First-principles data

1. caesium hexafluoroplatinate(IV) (Cs₂PtF₆) (No. 225), substitutional oxygen impurity at the fluorine site (O_F), dopant: O, 16.7%: PBEsol mean distance from the doped site to its nearest neighbour 1.860 Å, change in volume per atom -0.454 %
2. Cd₂AsBr (No. 156), substitutional antimony impurity at the cadmium site (Sb_Cd) (4-fold site), sublattice concentration 1/18: PBEsol mean distance from the doped site to its nearest neighbour 2.618 Å, change in volume per atom 0.758 %